Computed values

Q: What does r2SCAN+rVV10 with HSE06 band edges give for Pd on W's site in 2H-WSe2 in P63/mmc (in the growth that favours it most, with chemical potentials relative to the elements of -0.55 eV for Pd and -1.41 eV for W) (remark: not checked against measurements)?
A: The formation energy at the VBM for charge state +2 is 2.83 eV.

Task: estimate the r2SCAN with HSE06 band edges + a hydrogenic model with r2SCAN's band mass result for beryllium on the boron site in c-BAs (in the growth that favours it most, with chemical potentials relative to the elements of -0.71 eV for Be and -0.24 eV for B) (remark: not checked against measurements).
Answer: formation energy at the VBM for charge state 0 1.23 eV

Q: What does r2SCAN with HSE06 band edges give for titanium on the hafnium site in ordered Hf$_{0.5}$Zr$_{0.5}$O$_2$ in Cmmm, no. 65 (in the growth that favours it most, with chemical potentials relative to the elements of -7.8 eV for Ti and -9.21 eV for Hf) (remark: the host itself is unstable; the chemical potentials are unsure; the defect may not keep this charge in a larger cell; not checked against measurements)?
A: The formation energy at the VBM for charge state -4 is 19.88 eV.

Task: estimate the r2SCAN with HSE06 band edges result for phosphorus on the oxygen site in cubic Sc$_2$O$_3$ in Ia-3, no. 206 (in the growth that favours it most, with chemical potentials relative to the elements of 0 eV for P and -4.17 eV for O) (remark: an unsure finite-size correction; not checked against measurements).
Answer: formation energy at the VBM for charge state +5 -9.51 eV and formation energy at the VBM for charge state +4 -7.09 eV

Q: What does r2SCAN with HSE06 band edges give for silicon on the fluorine site in rutile MgF$_2$ in P4$_2$/mnm, no. 136 (in the growth that favours it most, with chemical potentials relative to the elements of 0 eV for Si and -5.61 eV for F) (remark: an unsure finite-size correction; not checked against measurements)?
A: The formation energy at the VBM for charge state +3 is -11.44 eV, the formation energy at the VBM for charge state +2 is -6.22 eV and the formation energy at the VBM for charge state -3 is 32.05 eV.

Task: estimate the r2SCAN+rVV10 with HSE06 band edges result for Sn on Te's site in ZnTe in F-43m (in the growth that favours it most, with chemical potentials relative to the elements of 0 eV for Sn and -1.07 eV for Te) (remark: not checked against measurements).
Answer: formation energy at the VBM for charge state +2 1.58 eV, formation energy at the VBM for charge state +1 1.57 eV, formation energy at the VBM for charge state 0 1.95 eV, formation energy at the VBM for charge state -1 2.91 eV, formation energy at the VBM for charge state -2 4.42 eV and energy of defect formation with the Fermi level at the gap centre 1.75 eV

Task: estimate the r2SCAN with HSE06 band edges result for interstitial Ag in MgO in Fm-3m (in the growth that favours it most, with chemical potentials relative to the elements of 0 eV for Ag) (remark: a lower state may be missing; an unsure finite-size correction; not checked against measurements).
Answer: formation energy at the VBM for charge state +3 5.04 eV and formation energy at the VBM for charge state +2 5.49 eV

Q: What does HSE06 hybrid DFT give for antimony on the beryllium site in wurtzite BeO in P6$_3$mc, no. 186 (with the pure elements as reservoirs) (remark: not checked against measurements)?
A: The formation energy at the VBM for charge state -1 is 18.78 eV, the formation energy at the VBM for charge state -2 is 26.25 eV and the formation energy at the VBM for charge state -3 is 33.86 eV.

Q: What does HSE06 hybrid DFT give for boron on the nitrogen site in β-Si$_3$N$_4$ in P6$_3$/m, no. 176 (on the 2c site with 3 Si neighbours at a mean 1.73 Å, with the pure elements as reservoirs) (remark: not checked against measurements)?
A: The formation energy at the VBM for charge state -2 is 12.90 eV.

Q: What does r2SCAN+rVV10 with HSE06 band edges give for zirconium on the arsenic site in As$_2$Se$_3$ in C2/m, no. 12 (on the 4i site with 6 Se neighbours at a mean 2.68 Å, in the growth that favours it most, with chemical potentials relative to the elements of -4.37 eV for Zr and 0 eV for As) (remark: not checked against measurements)?
A: The formation energy at the VBM for charge state +1 is -0.10 eV, the formation energy at the VBM for charge state -1 is 1.50 eV and the energy of defect formation with the Fermi level at the gap centre is 0.44 eV.

Task: estimate the r2SCAN with HSE06 band edges result for interstitial arsenic in m-HfO$_2$ (in the growth that favours it most, with chemical potentials relative to the elements of 0 eV for As) (remark: a lower state may be missing; an unsure finite-size correction; not checked against measurements).
Answer: formation energy at the VBM for charge state +5 -5.47 eV, formation energy at the VBM for charge state +4 -3.83 eV, formation energy at the VBM for charge state +3 -3.46 eV and energy of defect formation with the Fermi level at the gap centre 5.07 eV

Q: What does r2SCAN with HSE06 band edges give for arsenic on the indium site in w-InN (with chemical potentials relative to the elements of -0.78 eV for As and 0 eV for In) (remark: an unsure finite-size correction; not checked against measurements)?
A: The formation energy at the VBM for charge state +2 is -0.83 eV and the energy of defect formation with the Fermi level at the gap centre is -0.15 eV.